- gas-phase reaction [Sr(OEt)2]2 → 2 Sr(OEt)2: ωB97M-V//PBE0-D3(BJ) (remark: not checked against measurements) heat of dissociation at 298 K 244.0 kJ mol⁻¹, Gibbs free energy of reaction at 298 K and 1 bar 182 kJ mol⁻¹, Gibbs free energy of reaction at 500 K and 1 bar 137 kJ mol⁻¹, Gibbs free energy of reaction at 700 K and 1 bar 92 kJ mol⁻¹
- gas-phase reaction [Sb(OiPr)3]2 → 2 Sb(OiPr)3: PBE0-D3(BJ) (remark: not checked against measurements) heat of dissociation at 298 K 60.0 kJ mol⁻¹, ΔS of reaction at T = 298 K and p = 1 bar 220 J/(mol K)